{"formula": "TiHf2Se3Te3", "sg": "No. 156", "case": "at 1 GPa", "xc": "r2SCAN+D3(BJ)", "volume per atom [Å³/atom]": 26}
{"formula": "SnNi3", "sg": "No. 139", "xc": "DFT (r2SCAN)", "length of lattice vector a [Å]": 3.765, "lattice parameter c [Å]": 7.089, "mass density [g/cm3]": 9.742, "average nearest-neighbor distance ⟨dNN⟩ [Å]": 2.586, "average distance from Sn to its 12 nearest neighbors [Å]": 2.611}
{"formula": "CaAgSeCl", "sg": "R-3m", "xc": "MACE-MPA-0+D3(BJ) (machine-learned potential)", "Hill shear modulus [GPa]": 16.61, "isotropic Young's modulus in the Voigt–Reuss–Hill (VRH) scheme [GPa]": 43.45, "elastic tensor component C11 [GPa]": 66.77, "elastic tensor component C12 [GPa]": 34.73, "elastic tensor component C13 [GPa]": 27.06, "elastic tensor component C33 [GPa]": 42.14}
{"formula": "Y2Pd4AlGa3", "sg": "Amm2", "xc": "MACE-MPA-0 (machine-learned potential)", "bulk modulus B [GPa]": 82}
{"formula": "CrBi2CuO6", "sg": "No. 12", "xc": "DFT-PBEsol", "remark": "doubtful", "minimum optical phonon frequency ω_min at the Γ point (imaginary modes negative) [cm-1]": -74.72}
{"formula": "Pd5Rh", "sg": "No. 123", "case": "-3% biaxial strain in the (100) plane", "xc": "DFT (r2SCAN)", "remark": "without LO-TO splitting", "highest phonon wavenumber at q = 0 (without LO–TO splitting) [cm-1]": 237}
{"formula": "NbInO4", "sg": "No. 119", "xc": "hybrid DFT (HSE06)", "mass density [g/cm3]": 5.441, "average nearest-neighbor distance ⟨dNN⟩ [Å]": 1.996, "length of lattice vector a [Å]": 3.865, "lattice parameter c [Å]": 11.10, "⟨dNN⟩ (In site, 6-fold coordination) [Å]": 2.198}
{"formula": "Cd2HgBeS4", "sg": "No. 160", "xc": "r2SCAN+rVV10+SOC", "formation energy from the elements [eV/atom]": -0.7}
{"formula": "Cu3Zn2Sb", "sg": "P-3m1", "xc": "r2SCAN+SOC", "formation energy from the elements [eV/atom]": 0.1}
{"formula": "RbHS", "sg": "No. 160", "case": "at 3 GPa", "xc": "hybrid DFT (HSE06)", "theoretical minimum direct energy gap [eV]": 4.569}
{"formula": "chalcopyrite In0.5Ga0.5P", "sg": "No. 122", "xc": "DFT-PBEsol", "volume per atom [Å³/atom]": 23}
{"formula": "Ga2Cu6N", "sg": "No. 225", "xc": "DFT (r2SCAN)", "bulk modulus B [GPa]": 139}
{"formula": "Cu2AgAsSe4", "sg": "No. 121", "case": "on the lattice of AgCu2AsS4", "xc": "DFT (r2SCAN)", "average nearest-neighbor distance ⟨dNN⟩ [Å]": 2.304, "⟨dNN⟩ (Se site, 4-fold coordination) [Å]": 2.336}
{"formula": "Ga2In3P2Sb3", "sg": "No. 160", "xc": "DFT-PBEsol", "minimum optical phonon frequency ω_min at the Γ point (imaginary modes negative) [cm-1]": 25.88}
{"formula": "In2AgNb", "sg": "No. 123", "xc": "hybrid DFT (HSE06)", "volume per atom [Å³/atom]": 19}
{"formula": "BaSi4O9", "sg": "No. 5", "case": "on the lattice of PbSi4O9", "xc": "hybrid DFT (HSE06)", "theoretical E_gap [eV]": 6.5}
{"formula": "AlGa3PN3", "sg": "No. 6", "xc": "DFT (r2SCAN)", "enthalpy of mixing ΔH_mix from the Pmm2 end members Ga3AlN4 and Ga3AlP4 [meV per atom]": 179.1}
{"formula": "BiIn2Ni4Ti4Sb", "sg": "No. 82", "case": "-1.5% biaxial strain in the (001) plane, other dimensions held", "xc": "CHGNet 0.3.0 (machine-learned potential)", "remark": "without LO-TO splitting", "highest phonon wavenumber at q = 0 (without LO–TO splitting) [cm-1]": 239}
{"formula": "Cs3H2F", "sg": "No. 71", "xc": "AK13", "mean electronic dielectric constant ε∞": 2.304, "direction-averaged n(0)": 1.518}
{"formula": "SnInCuS4", "sg": "No. 82", "xc": "DFT (r2SCAN)", "minimum optical phonon frequency ω_min at the Γ point (imaginary modes negative) [cm-1]": 79.92}
{"formula": "MgPd3", "sg": "No. 139", "xc": "PET-OMAD-S (machine-learned potential)", "minimum optical phonon frequency ω_min at the Γ point (imaginary modes negative) [cm-1]": 127.4}
{"formula": "RhRbCs2F6", "sg": "No. 148", "case": "+2.25% shear strain between [11-20] and [0001]", "xc": "DFT-PBEsol", "mean electronic dielectric constant ε∞": 2.559, "direction-averaged n(0)": 1.600}
{"formula": "Sn2La", "sg": "No. 164", "xc": "vdW-DF2", "volume per atom [Å³/atom]": 35}
{"formula": "BePb3STe3", "sg": "R3m", "xc": "DFT-PBEsol", "θD^el [K]": 107.9}